| formula | symmetry | case | method | result |
|---|---|---|---|---|
| molybdenum diphosphide (MoP₂) | C2/m | +2.25% shear strain between [010] and [001] | MACE-MPA-0 (machine-learned potential) | elastic strain energy 2.289 meV/atom; τ_shear 2.202 GPa |
| β-tridymite SiO2 | P63/mmc | +4.5% shear strain between [1-100] and [11-20] | PBEsol | elastic strain energy 5.469 meV/atom; τ_shear 2.277 GPa |
| ordered Ta₀.₂₅Nb₀.₇₅O₂ | Pmmm | -1% biaxial strain in the (010) plane | SevenNet-0 (machine-learned potential) | elastic strain energy 3.676 meV/atom; average in-plane stress (tensile positive) -4.979 GPa |
| YSc₂AlN₄ | Cm | +2% biaxial strain in the (001) plane | PBEsol | elastic strain energy 10.65 meV/atom; average in-plane stress (tensile positive) 7.312 GPa |
| ordered Ba₀.₅Sr₀.₅O | R3̄m | +0.75% shear strain between [0001] and [11-20] | PET-MAD-S 1.6 (machine-learned potential) | elastic strain energy 0.194 meV/atom; τ_shear 0.409 GPa |
| Hf₂TiSe₆ | - | ultrathin sheet, +2% uniaxial strain in its plane, at right angles to a shortest lattice vector, other dimensions held | PET-OMat-S (machine-learned potential) | elastic strain energy 3.013 meV/atom; in-plane uniaxial stress (+ tensile, − compressive) 1.209 N/m |
| AgTaO3 | Pm-3m | +3% biaxial strain in the (001) plane | PET-OMat-S (machine-learned potential) | elastic strain energy 29.66 meV/atom; average in-plane stress (tensile positive) 11.65 GPa |
| Ba3NAs | Pm-3m | +0.5% uniaxial strain along [111] | r2SCAN | elastic strain energy 0.126 meV/atom; axial stress under uniaxial loading (tensile positive) 0.312 GPa |
| In₆AlAs₄Sb₃ | Imm2 | +0.5% biaxial strain in the (001) plane | PBE+D3(BJ) | elastic strain energy 0.313 meV/atom; average in-plane stress (tensile positive) 0.326 GPa |
| In₅AlAs₆ | Cm | +3% uniaxial strain along [100] | PBE | elastic strain energy 5.980 meV/atom; axial stress under uniaxial loading (tensile positive) 2.227 GPa |
| BaMnSb2 | I4/mmm | +0.75% uniaxial strain along [110] | MACE-MPA-0 (machine-learned potential) | elastic strain energy 0.272 meV/atom; axial stress under uniaxial loading (tensile positive) 0.376 GPa |
| ordered AlIn₀.₅Ga₀.₅O₃ | R3 | +1.6% uniaxial strain along [11-20] | PET-OMAD-S+D3(BJ) (machine-learned potential) | elastic strain energy 2.311 meV/atom; axial stress under uniaxial loading (tensile positive) 4.864 GPa |
| TaNbN2 | P-6 | +1% uniaxial strain along [0001] | PET-OMAD-S (machine-learned potential) | elastic strain energy 1.765 meV/atom; axial stress under uniaxial loading (tensile positive) 5.062 GPa |
| double perovskite tricalcium tungstate | - | +1.6% biaxial strain in the (001) plane, other dimensions held | SevenNet-l3i5 (machine-learned potential) | elastic strain energy 6.012 meV/atom; average in-plane stress (tensile positive) 4.316 GPa |
| Ru5CuAl6 | Cmmm | -2.4% uniaxial strain along [001] | PET-OMAD-S (machine-learned potential) | elastic strain energy 4.971 meV/atom; axial stress under uniaxial loading (tensile positive) -5.172 GPa |
| Li₂Zn₃Te₄ | P4̄3m | -0.8% biaxial strain in the (111) plane | PET-MAD-S 1.6 (machine-learned potential) | elastic strain energy 0.647 meV/atom; average in-plane stress (tensile positive) -0.529 GPa |
| ordered W₀.₅Mo₀.₅Se₁.₅Te₀.₅ | - | ultrathin sheet, -1.5% uniaxial strain along a shortest lattice vector | PBEsol | elastic strain energy 2.815 meV/atom; in-plane uniaxial stress (+ tensile, − compressive) -1.809 N/m |
| ordered In₀.₇₅Ga₀.₂₅Te₀.₂₅Se₀.₇₅ | Pm | -1.5% biaxial strain in the (001) plane | PET-MAD-S 1.6+D3(BJ) (machine-learned potential) | elastic strain energy 3.477 meV/atom; average in-plane stress (tensile positive) -1.299 GPa |
| willemite-II trisilicon tetranitride | I4̄3d | +1.5% biaxial strain in the (111) plane | GFN1-xTB (tight binding) | elastic strain energy 6.227 meV/atom; average in-plane stress (tensile positive) 6.306 GPa |
| GeBiSbTe₄ | - | ultrathin sheet, +0.5% biaxial strain in its plane | PBEsol | elastic strain energy 0.330 meV/atom; average in-plane stress (tensile positive) 0.540 N/m |
| cadmium metaarsenate (CdAs₂O₆) | P3̄1m | +1% biaxial strain in the (0001) plane | PBEsol | elastic strain energy 2.588 meV/atom; average in-plane stress (tensile positive) 3.917 GPa |
| pre-perovskite PbTiO3 | I4/m | +1.5% biaxial strain in the (001) plane | PBE | elastic strain energy 1.173 meV/atom; average in-plane stress (tensile positive) 1.057 GPa |
| ordered W₀.₅Mo₀.₅Si₂ | C2/m | -1% uniaxial strain along [100] | PET-OMat-S (machine-learned potential) | elastic strain energy 1.801 meV/atom; axial stress under uniaxial loading (tensile positive) -4.280 GPa |
| In₅Ga₂PAs₆ | R3m | +1.5% biaxial strain in the (0001) plane | PBEsol | elastic strain energy 4.303 meV/atom; average in-plane stress (tensile positive) 1.760 GPa |